Zr3RhPt2In2Al in Amm2, #38 was studied in r²SCAN, where its states at Fermi level with spin-orbit coupling equals 0.35 per eV per atom. Rh3Sb in I4/mmm, #139 was studied in r²SCAN, where its states at Fermi level with spin-orbit coupling equals 0.60 per eV per atom. Within r²SCAN, Hf3ZrN in Cm is found to have a states at Fermi level with spin-orbit coupling of 0.31 per eV per atom and a cohesive energy with spin-orbit coupling of 6.50 eV/atom. Within r2SCAN+rVV10, SrNi4Bi12 in Im-3, #204 is found to have a states at Fermi level with spin-orbit coupling of 0.58 per eV per atom. CoNi2IrAl4 in R-3m, #166 was studied in r²SCAN, where its states at Fermi level with spin-orbit coupling equals 0.37 per eV per atom and its cohesive energy with spin-orbit coupling equals 5.02 eV/atom. Within r²SCAN, Ag3Sn in P-6m2, #187 is found to have a states at Fermi level with spin-orbit coupling of 0.33 per eV per atom. Within r²SCAN, Ba2Pd4SbAs3 in P-4m2, #115 is found to have a states at Fermi level with spin-orbit coupling of 0.54 per eV per atom. Within r²SCAN, BaPt6Al12 in R-3m, #166 is found to have a states at Fermi level with spin-orbit coupling of 0.18 per eV per atom.